GaN (gallium mononitride) (space group No. 186), periodically ordered alloy containing 1 Cd_Ga per 8 Ga lattice sites, WZ structure, P3m1 Ga₇CdN₈ cell, charge state q = 0, (101̄0)[1̄21̄0] shear loading, other σ_ij = 0 by RPBE => true (Cauchy) shear stress when sheared by 21% 13.2 GPa, true (Cauchy) shear stress when sheared by 24.5% 14.2 GPa, true (Cauchy) shear stress when sheared by 25.8% 14.3 GPa, true (Cauchy) shear stress when sheared by 28% 14.1 GPa
gaseous 2,4-dimethyl-1,3-pentadiene (Hdmpd), C atom (bonded to 3 C; the higher in binding energy of 2 such), molecule in isolation by HSE06 ΔSCF on r2SCAN+rVV10 geometries => binding energy E_b of the carbon 1s level with respect to the vacuum level on a scale anchored to one measured peak 290.54 eV, ΔBE(C 1s) vs. gas-phase CH₄ (reference C bonded to 4 H) -0.30 eV
short-circuited CoAl(001)/Al₀.₆₇Sc₀.₃₃N(0001)/CoAl(001) capacitor with a wurtzite film and Co-terminated electrodes, single-domain ordered alloy film of 8 cation planes, less abundant cation in zigzag chains, atomically sharp contacts to CsCl-type CoAl strained to the film by r2SCAN+rVV10 (remark: not checked against measurements) => normal component of the zero-field polarization for the geometry of the film's central layers, measured from the centrosymmetric layered hexagonal structure 98.2 μC cm⁻², out-of-plane strain ε_33 at the film's midplane (reference: bulk at the same in-plane lattice) -0.7 %, average out-of-plane polar cation–anion displacement in the bulk 0.50 Å
TiRh3 (space group Pm-3m), (110) top surface, current in that plane and perpendicular to [001], single crystal with fully diffuse surfaces by r2SCAN + a Boltzmann size-effect model (remark: not checked against measurements; its bulk resistivity comes from a calculation that missed its lab check) => resistivity at 295 K for a film thickness of 5 nm 19.0 μΩ-cm, resistivity at 295 K for a film thickness of 10 nm 15.6 μΩ-cm, resistivity at 295 K for a film thickness of 20 nm 13.7 μΩ-cm
the reaction MoH2Cp2* + H* → MoH2(Cp)* + CpH* on Mo(321) by optB88-vdW//rev-vdW-DF2 (remark: the same calculation in rev-vdW-DF2 missed its lab check; only an estimate, as no saddle converged) => E_a relative to separately adsorbed reactants 1.72 eV
bare W(110) vs. a-SiO₂ (4.1 OH/nm²), initial uptake of MoOCl4 after the inhibitor butanal (100 Pa; a full layer wherever it stays), precursor pressure of 10 Pa by transition-state theory on optB88-vdW//r2SCAN+rVV10 (no better than guessing on published processes) (remark: r2SCAN+rVV10 missed its lab check on sticking probabilities; first steps on ideal surfaces, not a film's selectivity; one patch of a glass that a learned potential made; the limits are for a further step that takes 1 s or no time; the slab has a lower form; this approach missed its lab check on selectivity; uptake on W(110) is rough) => lower bound on the orders of magnitude by which uptake is faster on W(110) than on SiO₂ at 250 °C -2.1, lower bound on the orders of magnitude by which uptake is faster on W(110) than on SiO₂ at 400 °C -4.7, lower bound on the orders of magnitude by which uptake is faster on W(110) than on SiO₂ at 550 °C -6.2, upper end of the range of log10(rate on W(110) / rate on SiO₂) for uptake at 250 °C 1.1, upper end of the range of log10(rate on W(110) / rate on SiO₂) for uptake at 400 °C 1.9, upper end of the range of log10(rate on W(110) / rate on SiO₂) for uptake at 550 °C 2.3
amorphous ternary oxide containing indium and zinc in a mole ratio of 1 to 1, In atom (bonded to 5 O; 2.92 Å from the defect) at interstitial H (charge +1; as a hydroxyl; nearest metals Zn at 2.2 Å, Zn at 2.3 Å, In at 2.4 Å, Zn at 2.8 Å and In at 2.9 Å) by HSE06 on r2SCAN geometries (remark: such values missed their lab check, which had only other elements; a learned potential made the glass) => ¹¹⁵In NQCC (C_Q) 106 MHz
the gas-phase reaction HfCl4 + cyclo[CH2SiH2CH2SiH2] → Hf(CH2SiH2CH2SiH2Cl)Cl3, second reactant: a molecular model of a carbosilane ring of two Si; surface modeled: a low-k organosilicate by ωB97X-D3(BJ) (remark: another of the model's groups binds in the highest saddle, which may lie too low) => entropy of the singlet transition state relative to the separated reactants at 298 K and 1 bar -176.8 J/(mol K), ZPE correction to the singlet barrier height measured from the isolated reactants 6.4 kJ/mol
Pd₈Al₂₁ (space group No. 88) by r2SCAN+rVV10//rev-vdW-DF2 (remark: not checked against measurements; counts from a falsely ferromagnetic state of an element) => ΔG_f(200 °C), harmonic approximation -0.541 eV/atom, ΔG_f(300 °C), harmonic approximation -0.540 eV/atom, ΔG_f(400 °C), harmonic approximation -0.538 eV/atom
Mo₂N(001) slab (β phase, Mo/N termination) with CH₃C(CH₂)NH₂ adsorbed by r2SCAN+rVV10//rev-vdW-DF2 (remark: the same calculation in rev-vdW-DF2 missed its lab check) => adsorption energy (negative values indicate binding) -2.40 eV, ΔE_form with CH₄, NH₃ and H₂ gases as the energy reference 1.24 eV
hydroxylated α-cristobalite SiO₂(101) (4.9 OH/nm², single silanols), etch step (*O)3Si(SH) + HF(g) → (*O)3SiF + H2S(g) (HF replacing SH), computational cell spanning 1.63 nm² in the surface plane by r2SCAN+rVV10 => vacuum-referenced energy of the slab's highest occupied state after reaction and desorption of any volatile product -8.16 eV, E_LUMO − E_vac of the slab (after the step, any gaseous product desorbed) -1.57 eV, shift in the out-of-plane dipole per cell relative to the pre-step surface (positive toward vacuum, after reaction and loss of any volatile product) 0.10 e Å
bare α-Al₂O₃ (0001) substrate, surface Al atom (bonded to 3 O, and to C of the adsorbate; 0.6 Å above the adsorbate-free surface's top heavy atom) beside reacted AlHMe2 (split into CH3Al (on O), H (on Al) and CH3 (on Al)), surface coverage 0.73 nm⁻² by r2SCAN ΔSCF on r2SCAN+rVV10 geometries (remark: its lab check passed, but had no case like this; other products may be lower) => ΔBE(Al 2p3/2) vs. the substrate peak -1.14 eV, initial-state part of BE(Al 2p3/2) − BE(substrate Al 2p3/2) -1.44 eV, screening component of the substrate-referenced aluminum 2p3/2 binding-energy shift 0.30 eV
CNH adsorbed on Si-terminated MnP-type RhSi(011) (axes b < a < c) by rev-vdW-DF2 (remark: this method missed its lab check) => ΔE_form with CH₄, NH₃ and H₂ gases as the energy reference 2.20 eV
Ga2O3 (space group C2/m), β-gallia-type structure, axes b < c < a, β = 104°, in biaxial tension in (001), equal strains in the plane, free along its normal by DFT (r2SCAN) (remark: past the first instability in r2SCAN) => dilatation (V − V_0)/V_0 at ε_biaxial = 6% 9.0 %, dilatation (V − V_0)/V_0 at ε_biaxial = 8% 12.3 %, dilatation (V − V_0)/V_0 at ε_biaxial = 10% 15.7 %, dilatation (V − V_0)/V_0 at ε_biaxial = 11% 17.7 %, dilatation (V − V_0)/V_0 at ε_biaxial = 12% 20.1 %
dissociation of an isolated PbCl₄ molecule into PbCl₃ and Cl⁻ upon capture of a free electron by ωB97M-V//ωB97X-D3(BJ) (remark: not checked against measurements) => thermochemical threshold E_th(0 K) -1.00 eV
InGaZnO4 (space group P2/m), Al on Ga's site next to a vacancy of O, with its cations ordered, on the O site with 1 Ga + 3 In neighbours at a mean 2.15 Å, net spin 1 μB at charge +1 and 0 μB at charge 0, in a metastable form at charge 0 by HISS (remark: one charge is never the lowest (negative U); the pair isn't bound at some charges) => total mass-weighted distortion ΔQ (+1/0) 4.00 amu^½ Å, max. atomic displacement, +1/0 0.23 Å
reaction Ru(EtCp)(dmpd)* → Ru(cyclo[C(CHCH3)CHCHCHCH])(dmpd)* + H* on Ru(0001) precovered with 7.5 NH per nm², 1.59 nm² cell, dmpd: 2,4-dimethylpentadienyl by r2SCAN+rVV10//rev-vdW-DF2 (remark: the same calculation in rev-vdW-DF2 missed its lab check on clean surfaces' barriers) => activation energy (E_a) relative to the adsorbed reactant state 0.79 eV
slab model of the monoclinic ZrO₂ (110) surface (P21/c, free-standing, 3 cation layers), nothing adsorbed on either face by HSE06 on r2SCAN+rVV10 geometries (remark: this method missed its lab check; the k-mesh can miss a band edge) => ionization energy (IE) from the bulk VBM to the higher of the two faces' vacuum levels 6.73 eV, bulk-referenced ionization potential on the side with the lower vacuum level 6.61 eV
amorphous phase of In-Ga-Zn-O with 1:4:1 cation stoichiometry, metal atom (of those within 4 Å) whose 1s level changes most at an O vacancy (charge +2) by LAK on r2SCAN geometries (remark: such values missed their lab check; a learned potential made the glass; some sites include a lasting rearrangement of the glass) => absolute ⁷¹Ga C_Q (mean of 6 sites where that metal is Ga) 24.2 MHz, min abs(C_Q) of ⁷¹Ga for 6 sites with Ga as that atom 9.0 MHz, largest magnitude of the ⁷¹Ga quadrupole coupling constant C_Q over 6 sites where the metal is Ga 51.9 MHz, std. dev. (1σ) of abs(C_Q) for ⁷¹Ga over 6 sites where the atom is Ga 15.1 MHz
gas-phase dissociation InMe(NMe2) → In(NMe2) + CH3 by PBE0-D3(BJ)//ωB97X-D3(BJ) (remark: not checked against measurements) => dissociation energy at 0 K 0.81 eV
amorphous phase of In-Ga-Zn-O with 10:1:1 cation stoichiometry, In atom (bonded to 5 O; 3.62 Å from the defect) at an O vacancy holding one H (charge -1; as H on metal; the missing O was bonded to 2 In and 1 Ga; nearest metals Ga at 2.0 Å, In at 2.7 Å, In at 3.0 Å, In at 3.1 Å and In at 3.4 Å) by DFT (r2SCAN) (remark: not checked against measurements; a learned potential made the glass; it may ionize in a larger cell; metals trap two of the electrons, and in HSE06 such forms are almost never as stable as charge +1; includes a lasting rearrangement of the glass; without the cell's charged background, about 0.2 eV higher per unit of positive charge; with the core hole its sign may differ) => initial-state In 1s core-level binding energy shift relative to the In average in the defect-free film -0.40 eV, initial-state chemical shift of the In 1s XPS binding energy from the same atom's defect-free value -0.18 eV
wurtzite GaN with Sc on 25% of the cation sites, (0001) film at +1% biaxial strain, one quasi-random Ga36Sc12N48 cell by r2SCAN+rVV10 (remark: not checked against measurements) => thickness-mode electromechanical coupling coefficient kt² 10.2 %
a free-standing (101) film of 7 cation layers cut from rutile (P42/mnm) TiO2, bare by r2SCAN on r2SCAN+rVV10 geometries (remark: not checked against measurements) => surface energy γ (mean of both faces) 1.3 J/m2, absolute value of the vacuum-level discontinuity across the film 0.01 eV
yttrium and tantalum co-doped tetragonal-phase Hf₀.₅Zr₀.₅O₂ (P42/nmc), at 3.12% and 3.12% of cation sites, respectively, fully relaxed, single Hf₁₅Zr₁₅YTaO₆₄ SQS by HSE06 on r2SCAN+rVV10 geometries (remark: not checked against measurements) => calculated energy gap (counting any defect levels) 5.6 eV